We ran DFT-HSE06 on near-interfacial Si-site C in the SiO2/4H-SiC(11-20) system (a-SiO2 side, 2.0 Å from interface 2, local coordination 1 C + 3 O) (remark: one site in one model; one charge is only metastable; includes a wider rearrangement of the stack; not converged with the cell's size; its depth differs with its charge; this method missed its lab check; includes rebonding) and found that its E_vert(-2 → -1) − EV in 4H-SiC is 1.32 eV, its relaxation energy after the vertical transition from charge -2 to -1 is 1.83 eV and its mass-weighted displacement ΔQ between charge states -1 and -2 is 9.4 amu^½ Å.